First-principles data

Calculations on a regular Si–Si bond near the relaxed Si0.5Ge0.5(001)/SiO2 interface (0.7 Å into the Si0.5Ge0.5 from interface 2) with HSE (remark: one site in one model; shallow levels aren't counted) yield a q (E_VBM ≤ EF ≤ E_CBM, Si0.5Ge0.5) of 0.00 e. Calculations on a Si dangling bond (backed by two Si and one Ge) with added F near the interface of HfO2/SiO2 on Si0.5Ge0.5(001) strained to Si (0.6 Å into the Si0.5Ge0.5 from interface 4, the lower (001) face of Si0.5Ge0.5 against SiO2) with r²SCAN (remark: one site in one model; shallow levels aren't counted; a lower structure may be missing) yield a q (E_VBM ≤ EF ≤ E_CBM, Si0.5Ge0.5) of 0.00 e.